{"formula": "CO2 adsorbed on Si-terminated Mo5Si3(110)", "xc": "RPBE//rev-vdW-DF2", "remark": "the same calculation in rev-vdW-DF2 missed its lab check", "adsorption energy ΔE_ads (exothermic negative) [eV]": 0.21, "energy of formation from H2O(g), CH4(g) and H2(g) [eV]": 2.23}
{"formula": "shorted MFM capacitor with a Pca21 ZrO2(001) ferroelectric layer and LaNiO3(001) electrodes (LaO termination)", "case": "8 cation planes thick, cubic perovskite LaNiO3 strained to fit the film, abrupt single-domain model, polarization counted from cubic fluorite, at the interface that the polarization points toward", "xc": "r2SCAN+rVV10", "remark": "not checked against measurements; the electrode is strained by up to 5.7%; an electrode reconstructed", "d(outermost film cations–first electrode plane) [Å]": 1.92, "first-layer buckling of the electrode [Å]": 1.39, "Bader charge summed over the near half of the electrode, per interface area [e/nm²]": -1.62, "mean QTAIM charge of the outermost O atoms in the film [e]": -1.35, "maximum height of the film's O atoms above its outermost cation plane [Å]": 0.89}
{"formula": "gaseous CClI3", "case": "name: chlorotriiodomethane", "xc": "CCSD(T)//ωB97X-D3(BJ)", "remark": "not checked against measurements", "adiabatic ionisation potential (AIP) for forming the rearranged cation [eV]": 9.09, "vertical electron affinity [eV]": 1.29, "adiabatic electron affinity EA_ad [eV]": 1.91, "first VDE of the corresponding monoanion [eV]": 2.55}
{"formula": "α-cristobalite SiO2(101) with a surface NH2 density of 4.9 nm⁻²", "case": "band of the scissor of NH2 bonded to Si (the lower in wavenumber of 2 such; 4 modes per cell), 1.6 nm² per periodic cell", "xc": "DFT-PBEsol", "remark": "not checked against measurements; one of several forms of this termination", "integrated IR absorption intensity per cell, polarised along the surface normal [km/mol]": 79}